DFT results

Q: What does PET-OMat-S (machine-learned potential) give for a neutral Li interstitial defect in strontium hafnate (SrHfO3) [#148] (pure-element reservoirs, 30-atom supercell)?
A: The formation energy is -0.05 eV.

Task: estimate the PBEsol result for a neutral Cu-on-Zn antisite in SrIrCuZn [R3m] (32-atom cell, from the pure elements).
Answer: formation energy 0.61 eV